Calculated properties

formula & space group & theory & formation energy from the elements [eV atom⁻¹] \\
\hline
RuCuP & F$\bar{4}$3m & PBEsol & -0.28 \\